DFT results

[ωB97M-V//ωB97X-D3(BJ)] the gas-phase dissociative ionization e⁻ + Y(allyl)3 → Y(allyl)2⁺ + allyl + 2 e⁻ (remark: not checked against measurements): reaction threshold energy from thermochemistry at 0 K = 8.21 eV
[HSE06] Ta_S point defect in suspended monolayer 2H-WS2 (remark: the spin is unsure; such sites, shapes and spins missed their lab check): M_tot (spin only, q = -1) = 2 μ_B
[ωB97M-V/C-PCM//B3LYP-D4 with no outer waters and a literature proton hydration energy] the aqueous half-reaction [CeF3(H2O)5]⁺ + e⁻ ⇌ [CeF3(H2O)4] + H2O (remark: the same calculation in ωB97M-V/SMD missed its lab check): E⁰ vs. standard hydrogen electrode = 1.14 V
[r²SCAN] rutile GeO2, substitutional palladium on the germanium site, charge state 0: mean Bader charge on 6 O atoms at 2.0 Å from the defect centre = -1.13 e, mean Bader charge on 2 Ge atoms at 2.9 Å from the defect centre = 2.59 e, mean Bader charge on 4 O atoms at 3.3 Å from the defect centre = -1.29 e, mean Bader charge on 3 Ge atoms at 3.4 Å from the defect centre = 2.58 e
[ωB97M-V/SMD//B3LYP-D4] aqueous cleavage of the Si-Si bond of SiF-Si across the dimer of a nine-atom cage cut from Si(100) and capped with H (a cluster model of silicon) by water, model with 3 extra explicit waters, reacting associatively in pure water (remark: this method missed its lab check): Gibbs energy ΔG of the post-reactive complex relative to the reactants at infinite separation (25 °C) = -79.4 kJ/mol
[B3LYP-D4/C-PCM] second intermediate in Si–O bond cleavage of Si(OSiH3)2(OCH3)-OSiH3 (SiO2 cluster model) by H3PO4 in water, 3 further explicit waters, etchant at 1 mol/L, associative path; at this point: adduct: Si-O bond distance (bond to the leaving group) = 1.658 Å
[r²SCAN] ZnSe (F-43m), in tension along [111], other stresses relaxed: transverse strain ε⊥ orthogonal to [1-10] and the load under an applied tensile strain of 13.6% = -2.0 %, transverse strain ε⊥ orthogonal to [1-10] and the load under an applied tensile strain of 15% = -1.9 %, transverse strain ε⊥ orthogonal to [1-10] and the load under an applied tensile strain of 17.5% = -1.5 %
[DD-r2SCAN] 4H-SiC (P63mc), S on C's site next to interstitial H, in its lowest form at each charge (remark: not checked against measurements): min eig(Pij), elastic dipole tensor, q = +1, EF − E_VBM = 0 (positive for expansion) = 16.0 eV, intermediate principal double-force moment of the defect (elastic dipole, positive = expansive), charge +1, Fermi level at the top of the valence band = 18.5 eV, largest principal elastic dipole component, q = +1, Fermi level referenced to and set at the VBM (positive sign for lattice dilation) = 19.2 eV
[r2SCAN+rVV10] amorphous SiO2 surface with 4.1 OH groups per nm², band of the O-H stretch of hydrogen-bonded OH bonded to Si (one mode per cell) at the reacting site before the step O-H* + O-Ru(C5H5)* → (O)2Ru* + CpH (earlier: RuCp2 binds at O-H and loses Cp as CpH), supercell cross-section 1.5 nm² (remark: not checked against measurements; one small patch, and a learned potential made the glass): IIR per cell (E ⊥ surface) = 9.4 km/mol
[PBE0-D3(BJ)//ωB97X-D3(BJ)] exchange reaction RuOF4(g) + Zn(C2H5)2(g) → RuO(C2H5)F3(g) + Zn(C2H5)F(g) (remark: not checked against measurements): ΔH_rxn at 298 K = -176.7 kJ/mol
[rev-vdW-DF2//r2SCAN+rVV10] MgF2(110) slab, ligand transfer F* + SOCl2 → Cl* + SOFCl, which hands Cl to a top Mg atom (originally bonded to 5 F), 1.58 nm^2 surface supercell (remark: r2SCAN+rVV10 missed its lab check on barriers; a lower path may exist): energy barrier from the adsorbed state = 1.07 eV, ETS relative to the separated reactants = 0.13 eV, reverse barrier from the adsorbed products = 0.01 eV
[harmonic transition-state theory on rev-vdW-DF2] reaction Ti(N(CH3)2)Cl* → Ti(N(CH3)2)* + Cl* on Si/Ti-terminated C54-TiSi2(131) (axes a < b < c) (remark: this method missed its lab check on barriers; the saddle has no imaginary mode on a rigid slab): log10(k1/s⁻¹), forward step, T = 200 °C = -1.3, log10(k1/s⁻¹), forward step, T = 300 °C = 1.1, log10(k1/s⁻¹), forward step, T = 400 °C = 2.8, log10 of the backward rate constant in site⁻¹ s⁻¹ at 300 °C and unit coverages = 9.9